Calculated properties

ωB97M-V//ωB97X-D3(BJ) predicts that the gas-phase insertion Si(CH3)4 + SiCl2 → CH3Si(CH3)2SiCl2CH3 (remark: this method missed its lab check on activation energies) has an activation enthalpy at 298 K (from separated reactants, singlet path) of 110.3 kJ/mol. PW6B95-D3(BJ)//ωB97X-D3(BJ) gives the gas-phase silylation reaction Hf(N(CH<sub>3</sub>)<sub>2</sub>)4 + SiHCl<sub>3</sub> → Hf(N(CH<sub>3</sub>)<sub>2</sub>)3(SiCl<sub>3</sub>) + HN(CH<sub>3</sub>)<sub>2</sub> (remark: not checked against measurements) an activation enthalpy at 298 K (from separated reactants, singlet path) of 39.3 kJ/mol. PW6B95-D3(BJ)//ωB97X-D3(BJ) gives the addition reaction WOF<sub>4</sub> + HBr → W(OH)BrF<sub>4</sub> in the gas phase (remark: not checked against measurements) an activation enthalpy at 298 K (from separated reactants, singlet path) of 79.4 kJ/mol. CCSD(T)//ωB97X-D3(BJ) gives the gas-phase protolysis AlH(CH3O)(CH3) + CH3OH → AlH(CH3O)2 + CH4 (remark: the same calculation in ωB97M-V missed its lab check on activation energies) an activation enthalpy at 298 K (from separated reactants, singlet path) of -10.8 kJ/mol. PW6B95-D3(BJ)//ωB97X-D3(BJ) gives Ni(tmeda)Cl<sub>2</sub> + Cl → Ni(CH<sub>3</sub>N(CH<sub>3</sub>)CH<sub>2</sub>CHN(CH<sub>3</sub>)CH<sub>3</sub>)Cl<sub>2</sub> + HCl in the gas phase (tmeda: tetramethylethylenediamine) (remark: the same calculation in ωB97M-V missed its lab check on activation energies; spin-contaminated; part of the path wasn't followed, so the barrier may be higher) an activation enthalpy at 298 K (from separated reactants, doublet path) of -48.3 kJ/mol. PW6B95-D3(BJ)//ωB97X-D3(BJ) predicts that gas-phase Sb(N(CH<sub>3</sub>)<sub>2</sub>)3 + N<sub>2</sub>H<sub>4</sub> → Sb(N(CH<sub>3</sub>)<sub>2</sub>)2(NH<sub>2</sub>NH) + HN(CH<sub>3</sub>)<sub>2</sub> (remark: the same calculation in ωB97M-V missed its lab check on activation energies; part of the path wasn't followed, so the barrier may be higher) has an activation enthalpy at 298 K (from separated reactants, singlet path) of 61.0 kJ/mol. PW6B95-D3(BJ)//ωB97X-D3(BJ) predicts that the gas-phase ligand exchange NiCl2 + Si(CH3)3(N(CH3)2) → Ni(N(CH3)2)Cl + SiCl(CH3)3 (remark: not checked against measurements) has an activation enthalpy at 298 K (from separated reactants, triplet path) of 17.9 kJ/mol. PBE0-D3(BJ)//ωB97X-D3(BJ) predicts that the gas-phase abstraction W(CH3)6 + H → W(CH2)(CH3)5 + H2 (remark: the same calculation in ωB97M-V missed its lab check on activation energies) has an activation enthalpy at 298 K (from separated reactants, doublet path) of 8.4 kJ/mol. PW6B95-D3(BJ)//ωB97X-D3(BJ) predicts that the gas-phase reaction SiH[N(CH<sub>3</sub>)<sub>2</sub>]3 + BH<sub>3</sub> → SiH<sub>2</sub>[N(CH<sub>3</sub>)<sub>2</sub>]2 + BH<sub>2</sub>N(CH<sub>3</sub>)<sub>2</sub> (remark: not checked against measurements) has an activation enthalpy at 298 K (from separated reactants, singlet path) of -51.3 kJ/mol. CCSD(T)//ωB97X-D3(BJ) gives the gas-phase proton-transfer reaction Ti(OH)<sub>2</sub>I<sub>2</sub> + H<sub>2</sub>O → Ti(OH)<sub>3</sub>I + HI (remark: the same calculation in ωB97M-V missed its lab check on activation energies; its basis overbinds saddles with such heavy atoms, so the barrier is probably too low) an activation enthalpy at 298 K (from separated reactants, singlet path) of 22.7 kJ/mol. ωB97M-V//ωB97X-D3(BJ) gives the gas-phase abstraction Ga(C2H5)3 + CF3 → Ga(CH3CH)(C2H5)2 + CHF3 (remark: this method missed its lab check on activation energies) an activation enthalpy at 298 K (from separated reactants, doublet path) of 15.8 kJ/mol. PW6B95-D3(BJ)//ωB97X-D3(BJ) predicts that the gas-phase abstraction IrH(PF3)4 + Cl → Ir(PF3)4 + HCl (remark: the same calculation in ωB97M-V missed its lab check on activation energies; strong spin-orbit coupling is left out) has an activation enthalpy at 298 K (from separated reactants, doublet path) of -52.4 kJ/mol.